Simulation summary

Pt(111)-(2×2) with 0.25 ML of O in fcc sites, surface O atom (bonded to Pt, and to Ru of the adsorbate; 0.9 Å above the adsorbate-free surface's top heavy atom) beside the adsorbed product of the step RuCp2 → Ru(C5H5)* + C5H5*, 0.94 nm⁻² coverage
functional: PBEsol ΔSCF on r2SCAN+rVV10 geometries
remark: its lab check passed, but had no case like this; the program warned about the relaxation's electronic state; the product may have lower forms
O 1s binding energy (referenced to the Fermi level, calibrated to one measured line): 529.88 eV

Co segregated at the Σ9 (221)[1-10] symmetric tilt grain boundary in fcc Ir, area per solute atom of 0.89 nm²
functional: DFT (PBEsol)
remark: the same calculation in r2SCAN missed its lab check
solute binding energy at the most stable site relative to a substitutional site in bulk Ir, negative if bound: -0.04 eV

vitreous CaMgSi2O6, reaction Mg-O + NH3 → Mg-NH2 + H-O of one molecule with one Mg-O bond, at one 2.01 Å bond picked for a low transition state, with the attacked Mg bonded to 4 O, and the leaving O to 1 Si, 2 Mg and 1 Ca at angles of 87°, 113° and 126° to the bond
functional: r2SCAN+rVV10
remark: barely checked against measurements; a learned potential made the glass; other bonds change too; probably about 0.2 eV too low, to judge by coupled cluster on molecules; the search is unsure in glasses with a metal
transition-state energy relative to the gas-phase molecule and pristine glass: 0.85 eV
Ea (from the molecule's lowest state next to the bond): 1.41 eV

regular O atom near the interface of SiO2 on Si0.5Ge0.5(001) strained to Si, 0.5 Å into the amorphous SiO2 from interface 2, total charge +1, reaction: H in a bond of the channel → H on the interface's O
functional: HISS
remark: one path at one site in one model; not checked against measurements
reaction energy (negative = exothermic): 0.29 eV